* one H atom on free-standing monolayer 1H-MoS2 with O in place of one S of the upper face: r2SCAN+rVV10 (remark: the atom probably desorbs more easily than it passes) zero-point correction to the barrier to pass through the sheet from where it lands (from above) -0.15 eV
* one Cl atom on defective freestanding ML 1H-WS₂ (single S vacancy in the top plane): r2SCAN+rVV10 (remark: bonds of the sheet break open; the atom probably desorbs more easily than it passes) zero-point correction to the barrier to pass through the sheet from where it lands (from above) -0.01 eV
* isolated Si atom on free-standing pristine single-layer 1H-WS₂: r2SCAN+rVV10 (remark: bonds of the sheet break open; the atom probably desorbs more easily than it passes; assumes that the spin changes freely) ZPE correction to the penetration barrier, from the adsorbed state 0.04 eV
* one Se atom on free-standing pristine monolayer 1H-WS2: r2SCAN+rVV10 (remark: bonds of the sheet break open; new bonds form within the sheet; the atom probably desorbs more easily than it passes) ZPE correction to the penetration barrier, from the adsorbed state 0.01 eV
* one S atom on free-standing monolayer h-BN with a Stone-Wales defect, the relaxed defect's two sides differ, and one is called the upper: r2SCAN+rVV10 (remark: bonds of the sheet break open; new bonds form within the sheet; leaves out a step that changes one of the sheet's bonds; the atom heals the defect; only between two bound sites, not for getting free) zero-point correction to the barrier to pass through the sheet from where it lands (from above) 0.02 eV